Computed values

compound	case	functional	remark	effective correlation energy U [eV]
N_O in a-InGaZnO₄ (cooling rate 3 K/ps)	on the oxygen site formerly bound to gallium at 1.85 Å, zinc at 1.96 Å and indium at 2.16 and 2.38 Å	r2SCAN	a learned potential made the glass; not checked against measurements, and a related check on crystals missed; a single hole may be bound too weakly; one site in one model	-0.16